Formula  Functional  Interfacial energy σ [J/m2]
Ni3Ge/Si (110) contact  r2SCAN meta-GGA  0.324
PdGe/CdZnTe2 (110) contact  r2SCAN meta-GGA  0.686
Au on InAs(110)  r2SCAN meta-GGA  0.498
RhGe/AlGaAs2 (110) contact  r2SCAN meta-GGA  0.869
Cr3Si/AlGaAs2 (110) contact  r2SCAN meta-GGA  2.13
V3Si/InP (001) contact  r2SCAN meta-GGA  0.724
Sc/GaSb (110) contact  r2SCAN meta-GGA  -2.24
MoSi2 on CdZnTe2(001)  r2SCAN meta-GGA  1.92
YSi on AlAs(001)  r2SCAN meta-GGA  -0.464
PtGe2/In2AsP (001) contact  r2SCAN meta-GGA  0.578
Au/AlSb (001) contact  r2SCAN meta-GGA  -0.193
Ta2Si/Si (001) contact  r2SCAN meta-GGA  1.51
V/Si (110) contact  r2SCAN meta-GGA  -0.0244
La/AlAs (001) contact  r2SCAN meta-GGA  -2.38
IrGe/Ge (001) contact  r2SCAN meta-GGA  0.914
Lu3Si5/ZnSe (001) contact  r2SCAN meta-GGA  -0.309